formula & space group & system & method & remark & result \\
\hline
otherwise H-passivated (110) surface of Si & - & band of the Si-H stretch of SiH bonded to Si (one mode per cell) at the reacting site after the step SiH3* → SiH* + H2(g) (at two bonded surface atoms (Si-SiH3 and Si-H)), cell area 1.3 nm² & rev-vdW-DF2 & the product may have lower forms & harmonic frequency 1939 cm-1 \\
α-cristobalite SiO$_2$(101) with a single-silanol density of 4.9 nm⁻² & - & band of the O-H stretch of OH bonded to Si (the higher in wavenumber of 2 such; one mode per cell) at the reacting site after the step O-Hf(C5H5)(NMe2)2* → O-HfH(C5H5)(NMe2)* + MeN=CH2 (earlier: HfCp(NMe2)3 binds at O-H and loses NMe2 as HNMe2), cell area 1.6 nm² & GGA-PBEsol & such values missed their lab check in r2SCAN+rVV10; the product may have lower forms & harmonic frequency 3329 cm-1 \\
gaseous SnBr2⁻ & - & doublet, anion of: tin dibromide & ωB97X-D3(BJ) & - & harmonic wave number ν̃ of vibration 1 of 3 in order of increasing energy 66 cm-1; harmonic wave number ν̃ of vibration 2 of 3 in order of increasing energy 194 cm-1; harmonic wave number ν̃ of vibration 3 of 3 in order of increasing energy 209 cm-1 \\
diamond-cubic germanium & Fd$\bar{3}$m & nearest-neighbor $\mathrm{H_{i}}$–$\mathrm{C_{Ge}}$ pair, at the measured lattice, charge -1, C3v symmetry, local vibrational mode: the 3rd highest of 4, 2-fold degenerate & HSE & - & harmonic frequency calculated in the 64-atom host supercell with one k-point 608 cm-1 \\